LaYSbO2 (I4mm), neutral Sb vacancy, 25-atom cell, from the pure elements by rev-vdW-DF2 (remark: doubtful: it includes the strain energy of another functional's geometry) => defect formation energy 1.46 eV
Cd3Zn2S3Se2 (No. 44), neutral Li interstitial, 30-atom cell, μ_i = μ_i(pure element) by DFT (LDA) (remark: doubtful: it includes the strain energy of another functional's geometry) => defect formation energy -0.34 eV
YFe2Ga2C (P4/mmm), neutral C-on-Ga antisite, 24-atom cell, from the pure elements by DFT (r2SCAN) (remark: doubtful: the cells may be in different spin or electronic states, so their differences needn't come from the stated change) => defect formation energy 1.33 eV
MoNbAs3 (C2/m), neutral Mo-on-Nb antisite, 30-atom cell, from the pure elements by BEEF-vdW (remark: doubtful: it includes the strain energy of another functional's geometry) => defect formation energy 0.37 eV
VMn2Se3 (No. 6), neutral Se monovacancy (next to 3 Mn and 1 V), 24-atom cell, μ_i = μ_i(pure element) by rVV10 => defect formation energy 2.70 eV
Sn3GeSi2N8 (No. 160), neutral Si antisite on the N site (next to 1 Ge), 28-atom cell, μ_i = μ_i(pure element) by DFT (PBEsol) => defect formation energy 6.51 eV
ScZr4N (No. 2), neutral N monovacancy, 36-atom cell, μ_i = μ_i(pure element) by PET-OMAD-S (machine-learned potential) => defect formation energy 4.30 eV
La6Rh2CoPt (No. 146), neutral Rh monovacancy (next to 1 Co and 6 La), 30-atom cell, μ_i = μ_i(pure element) by DFT (PBEsol) => defect formation energy 1.38 eV
Pt5NiGeSi2 (No. 8), neutral Pt monovacancy (11-fold site), 27-atom cell, μ_i = μ_i(pure element) by DFT (r2SCAN) (remark: doubtful: it includes the strain energy of another functional's geometry) => defect formation energy 0.43 eV
Al2PAs (P3m1), neutral As vacancy (site 4 of 4), 64-atom cell, from the pure elements by DFT (PBEsol) => defect formation energy 3.74 eV
VRuCoNi (Pmmm), neutral Co-on-Ru antisite, 32-atom cell, from the pure elements by SevenNet-l3i5 (machine-learned potential) => defect formation energy -0.26 eV
Heusler ZrAu2In (No. 225), neutral O interstitial, 32-atom cell, μ_i = μ_i(pure element) by BLYP (remark: doubtful: it includes the strain energy of another functional's geometry) => defect formation energy -0.18 eV
La2MnRh3Sb4 (P-4m2), neutral Sb-on-Rh antisite (4-fold site), 30-atom cell, from the pure elements by PET-OMat-S (machine-learned potential) => defect formation energy 1.88 eV
Mg6ZnIn2 (No. 189), neutral In monovacancy, 27-atom cell, μ_i = μ_i(pure element) by DFT (r2SCAN) (remark: doubtful) => defect formation energy 1.20 eV
Cu2HgSiSe2Te2 (No. 42), neutral Si monovacancy, 32-atom cell, μ_i = μ_i(pure element) by DFT (PBEsol) => defect formation energy 1.71 eV
Sr2Au2PAs (P-6m2), neutral Au vacancy (next to 3 P), 24-atom cell, from the pure elements by SCAN+rVV10 => defect formation energy 1.12 eV
Sc2GeSe4 (No. 160), neutral Ge antisite on the Se site (site 2 of 4), 28-atom cell, μ_i = μ_i(pure element) by TM (remark: doubtful: it includes the strain energy of another functional's geometry) => defect formation energy 4.06 eV
V3MnO8 (C2), neutral O vacancy (site 1 of 4), 24-atom cell, from the pure elements by BEEF-vdW (remark: not the ground state; doubtful: it includes the strain energy of another functional's geometry) => defect formation energy 4.40 eV
Ta2W3S9Se (No. 160), neutral W monovacancy (site 1 of 3), 45-atom cell, μ_i = μ_i(pure element) by r2SCAN+rVV10 => defect formation energy 5.42 eV
BaPtAl2 (No. 160), neutral Ba monovacancy, 32-atom cell, μ_i = μ_i(pure element) by r2SCAN+SOC (remark: doubtful: it includes the strain energy of another functional's geometry) => defect formation energy 1.93 eV
MgCd4HgS6 (No. 8), neutral S monovacancy (site 4 of 6), 36-atom cell, μ_i = μ_i(pure element) by DFT (LDA) (remark: doubtful: it includes the strain energy of another functional's geometry) => defect formation energy 2.76 eV
Ti2V5W5 (No. 156), neutral Ti monovacancy (14-fold site), 36-atom cell, μ_i = μ_i(pure element) by hybrid DFT (HSE06) (remark: doubtful: it includes the strain energy of another functional's geometry) => defect formation energy 3.37 eV
K3In2Br5 (No. 139), neutral In antisite on the K site (site 1 of 2), 30-atom cell, μ_i = μ_i(pure element) by AM05 (remark: doubtful: it includes the strain energy of another functional's geometry) => defect formation energy 2.43 eV
IrAg8 (I4/mmm), neutral Ag vacancy (next to 11 Ag and 1 Ir), 27-atom cell, Ir-rich by BEEF-vdW (remark: doubtful: it includes the strain energy of another functional's geometry) => defect formation energy 0.94 eV